Simulation summary

amorphous gallium-zinc oxide (2:1 Ga:Zn), Ga atom (neighbours O at 1.90, 1.98, 2.00 and 2.04 Å; H at 1.57 Å; nearest metal Ga at 2.89 Å; 1.57 Å from the defect) at interstitial H (charge -1; as H on metal; nearest metals Ga at 1.6 Å, Ga at 2.5 Å, Ga at 2.9 Å, Ga at 3.0 Å and Ga at 3.2 Å); LAK on r2SCAN geometries (remark: such values missed their lab check; a learned potential made the glass; usually not the lowest form at this charge); ⁷¹Ga QCC (C_Q): -33.5 MHz; η_Q: 0.81
amorphous In-Ga-Zn oxide (In:Ga:Zn = 1:3:6), Ga atom (bonded to 4 O; 3.73 Å from the defect) at an O vacancy holding one H (charge +1; as H on metal; the missing O was bonded to 1 Ga and 3 Zn; nearest metals Ga at 1.7 Å, Zn at 2.0 Å, Zn at 2.1 Å, Zn at 2.6 Å and Zn at 3.4 Å); r2SCAN meta-GGA (remark: such values missed their lab check; a learned potential made the glass); ⁷¹Ga QCC (C_Q): 19.4 MHz; η_Q: 0.73
amorphous gallium-zinc oxide (1:1 Ga:Zn), Ga atom (bonded to 5 O; 3.02 Å from the defect) at interstitial H (charge +1; as a hydroxyl; nearest metals Zn at 2.4 Å, Zn at 2.5 Å, Zn at 2.5 Å, Ga at 3.0 Å and Zn at 3.0 Å); r2SCAN meta-GGA (remark: such values missed their lab check; a learned potential made the glass; the sign means little, as η is near 1); ⁷¹Ga QCC (C_Q): 7.2 MHz; η_Q: 0.97
amorphous mixed oxide of indium, gallium and zinc in the atomic proportions 1:4:1, Ga atom (bonded to 5 O; 3.65 Å from the defect) at interstitial H (charge -1; as a hydroxyl; nearest metals Ga at 2.4 Å, Ga at 2.5 Å, In at 2.5 Å, Ga at 3.3 Å and Ga at 3.5 Å); HSE06 on r2SCAN geometries (remark: such values missed their lab check; a learned potential made the glass; the structure isn't a minimum in HSE06; metals trap two of the electrons, and in HSE06 such forms are almost never as stable as charge +1; includes a lasting rearrangement of the glass); ⁷¹Ga QCC (C_Q): 15.1 MHz
amorphous Ga-Zn oxide (Ga:Zn = 5:1), Ga atom (bonded to 4 O; 2.54 Å from the defect) at interstitial H (charge +1; as a hydroxyl; nearest metals Ga at 2.4 Å, Ga at 2.5 Å, Ga at 2.5 Å, Zn at 3.0 Å and Ga at 3.1 Å); LAK on r2SCAN geometries (remark: such values missed their lab check; a learned potential made the glass); ⁷¹Ga QCC (C_Q): 24.0 MHz
amorphous Ga2O3, Ga atom (bonded to 4 O; 2.84 Å from the defect) at an O vacancy with one H 2.5 Å away (charge -1; as H on metal; the missing O was bonded to 3 Ga; the metals nearest to the vacant site are Ga at 1.1 Å, Ga at 1.6 Å, Ga at 2.5 Å, Ga at 3.1 Å and Ga at 3.4 Å); r2SCAN meta-GGA (remark: such values missed their lab check; a learned potential made the glass; metals trap two of the electrons); ⁷¹Ga QCC (C_Q): -19.7 MHz; η_Q: 0.11
amorphous indium-gallium oxide (2:1 In:Ga), Ga atom (bonded to 4 O; 3.94 Å from the defect) at an O vacancy (charge +2; the missing O was bonded to 3 In; nearest metals In at 2.3 Å, In at 2.6 Å, Ga at 2.9 Å, In at 3.3 Å and Ga at 3.4 Å); r2SCAN meta-GGA (remark: such values missed their lab check; a learned potential made the glass); ⁷¹Ga QCC (C_Q): -17.2 MHz; η_Q: 0.13
amorphous indium-gallium oxide (1:2 In:Ga), Ga atom (bonded to 4 O; 3.83 Å from the defect) at an O vacancy (charge 0; the missing O was bonded to 1 In and 2 Ga; nearest metals Ga at 1.7 Å, In at 1.8 Å, Ga at 2.4 Å, Ga at 3.4 Å and Ga at 3.4 Å); HSE06 on r2SCAN geometries (remark: such values missed their lab check; a learned potential made the glass; it may ionize in a larger cell); ⁷¹Ga QCC (C_Q): 16.3 MHz
amorphous mixed oxide of indium, gallium and zinc in the atomic proportions 2:3:1, Ga atom (bonded to 4 O; 3.22 Å from the defect) at interstitial H (charge -1; as a hydroxyl; nearest metals Zn at 2.3 Å, Ga at 2.5 Å, In at 2.7 Å, In at 3.0 Å and Ga at 3.1 Å); r2SCAN meta-GGA (remark: such values missed their lab check; a learned potential made the glass; it may ionize in a larger cell; metals trap two of the electrons, and in HSE06 such forms are almost never as stable as charge +1; includes a lasting rearrangement of the glass); ⁷¹Ga QCC (C_Q): 18.2 MHz; η_Q: 0.82
amorphous mixed oxide of indium, gallium and zinc in the atomic proportions 3:2:1, Ga atom (bonded to 4 O at 1.82 to 1.88 Å), defect-free, melt-quenched sample 7; r2SCAN meta-GGA (remark: such values missed their lab check; a learned potential made the glass); ⁷¹Ga QCC (C_Q): -20.8 MHz; η_Q: 0.17
amorphous indium-gallium oxide (1:1 In:Ga), Ga atom (bonded to 4 O; 2.28 Å from the defect) at interstitial H (charge +1; as a hydroxyl; nearest metals Ga at 2.3 Å, Ga at 2.5 Å, In at 2.7 Å, In at 2.8 Å and Ga at 3.3 Å); HSE06 on r2SCAN geometries (remark: such values missed their lab check; a learned potential made the glass; includes a lasting rearrangement of the glass); ⁷¹Ga QCC (C_Q): -20.2 MHz
amorphous indium-gallium oxide (1:5 In:Ga), Ga atom (bonded to 4 O; 3.47 Å from the defect) at an O vacancy (charge +2; the missing O was bonded to 3 Ga; nearest metals Ga at 1.9 Å, Ga at 1.9 Å, Ga at 2.0 Å, Ga at 3.5 Å and Ga at 3.6 Å); HSE06 on r2SCAN geometries (remark: such values missed their lab check; a learned potential made the glass); ⁷¹Ga QCC (C_Q): -14.2 MHz
amorphous InGaZnO4 of low density (4.75 g/cm³), Ga atom (bonded to 4 O; 3.22 Å from the defect) at an O vacancy holding two H (charge 0; as two H on metals; the missing O was bonded to 2 In, 1 Ga and 1 Zn; nearest metals In at 2.0 Å, Ga at 2.3 Å, Zn at 2.6 Å, In at 2.6 Å and Zn at 3.5 Å); HSE06 on r2SCAN geometries (remark: such values missed their lab check; a learned potential made the glass; includes a lasting rearrangement of the glass); ⁷¹Ga QCC (C_Q): 20.7 MHz
amorphous mixed oxide of indium, gallium and zinc in the atomic proportions 1:2:1, Ga atom (with a share of the trapped electrons; neighbours O at 1.87, 1.94 and 1.99 Å; nearest metal Ga at 2.57 Å; 1.54 Å from the defect) at an O vacancy (charge 0; the missing O was bonded to 1 In and 2 Ga; nearest metals Ga at 1.4 Å, Ga at 1.5 Å, In at 3.3 Å, In at 3.4 Å and Ga at 3.5 Å); LAK on r2SCAN geometries (remark: such values missed their lab check; a learned potential made the glass; includes a lasting rearrangement of the glass); ⁷¹Ga QCC (C_Q): -25.2 MHz; η_Q: 0.43